{"formula": "hydroxylated monoclinic HfO₂(-111) surface with 2.3 terminal and 2.3 bridging OH groups per nm²", "case": "reaction [C4H9S]* + HfCl4 → Cl* + [C4H9S]HfCl3 at a full inhibitor layer of butanethiol (bound by BuSH + OH* → C4H9S* + H2O; 3.8 per nm²), less one molecule per cell,, surface cell area 1.31 nm²", "xc": "rev-vdW-DF2//r2SCAN+rVV10", "remark": "not checked against measurements", "overall reaction energy, separated reactants to separated products [eV]": 0.53}
{"formula": "amorphous SiO₂ surface bearing 4.1 OH groups per nm²", "case": "(1,3-cyclohexadiene)(methylcyclopentadienyl)iridium adsorbed on a full inhibitor layer of (dimethylamino)trimethylsilane (bound by SiMe3(NMe2) + H* → SiC3H9* + C2H7N; 2.8 per nm²), surface cell area 1.45 nm²", "xc": "transition-state theory on HSE06-D3(BJ)//r2SCAN+rVV10", "remark": "not checked against measurements; one patch of a glass that a learned potential made; the slab has a lower form; with estimated vibrations", "log10(k_des/s⁻¹) for molecular desorption at 150 °C": 11.5, "log10(k_des/s⁻¹) for molecular desorption at 250 °C": 12.8}